{"formula": "Al2WO6", "sg": "Pbcn", "xc": "r2SCAN", "magnetization M [μB/atom]": 0.00}
{"formula": "Ba2Ag2O5", "sg": "Pbam", "xc": "r2SCAN", "magnetization M [μB/atom]": 0.00}
{"formula": "CdAl2SnN4", "sg": "Pc", "xc": "r2SCAN+rVV10", "magnetization M [μB/atom]": 0.00}
{"formula": "V7Ru5Pd4", "sg": "P4mm", "xc": "r2SCAN", "magnetization M [μB/atom]": 0.04}
{"formula": "NaZn3GaSe5", "sg": "P212121", "xc": "r2SCAN", "magnetization M [μB/atom]": 0.00}
{"formula": "InAl(BO3)2", "sg": "R32", "xc": "r2SCAN", "magnetization M [μB/atom]": 0.00}
{"formula": "Ge3AsTe4", "sg": "Imm2", "xc": "r2SCAN+rVV10", "magnetization M [μB/atom]": 0.00}
{"formula": "Sr2La4Cu4O13", "sg": "Cmmm", "xc": "r2SCAN", "magnetization M [μB/atom]": 0.00}
{"formula": "MgInAlAs2Te", "sg": "Cc", "xc": "r2SCAN+rVV10", "magnetization M [μB/atom]": 0.00}
{"formula": "CaZn(CO3)2", "sg": "R-3", "xc": "r2SCAN", "magnetization M [μB/atom]": 0.00}
{"formula": "NiIrO3", "sg": "R3c", "xc": "r2SCAN", "magnetization M [μB/atom]": 0.20}
{"formula": "Lu2Hf2ZrC2N3", "sg": "I4/mmm", "xc": "r2SCAN", "magnetization M [μB/atom]": 0.00}
{"formula": "Be5TiN4", "sg": "Pmma", "xc": "r2SCAN", "magnetization M [μB/atom]": 0.00}
{"formula": "LuAuO2", "sg": "P63/mmc", "xc": "r2SCAN", "magnetization M [μB/atom]": 0.00}
{"formula": "CsRb3Ba4Zr4Nb4O24", "sg": "P-43m", "xc": "r2SCAN", "magnetization M [μB/atom]": 0.00}
{"formula": "thallous dichromate", "sg": "R3m", "xc": "r2SCAN", "magnetization M [μB/atom]": 0.36}
{"formula": "Ni4VW3O16", "sg": "P2", "xc": "r2SCAN", "magnetization M [μB/atom]": 0.29}
{"formula": "Gd8Si8O27", "sg": "P1", "xc": "r2SCAN", "remark": "the magnetic order is undecided", "magnetization M [μB/atom]": 0.00}
{"formula": "Zn15Ti16RuO48", "sg": "R3", "xc": "HSEsol", "magnetization M [μB/atom]": 0.00}
{"formula": "hexagonal antiperovskite Ba3SbN", "xc": "r2SCAN+rVV10", "magnetization M [μB/atom]": 0.00}
{"formula": "Be24C9N4", "sg": "I4/mmm", "xc": "r2SCAN", "magnetization M [μB/atom]": 0.00}
{"formula": "Y2CClF", "sg": "P3m1", "xc": "r2SCAN+rVV10", "magnetization M [μB/atom]": 0.00}
{"formula": "Cs4Rb2C32Te9", "sg": "Pmm2", "xc": "r2SCAN+rVV10", "magnetization M [μB/atom]": 0.00}
{"formula": "AlS", "sg": "P-62c", "xc": "rev-vdW-DF2", "magnetization M [μB/atom]": 0.00}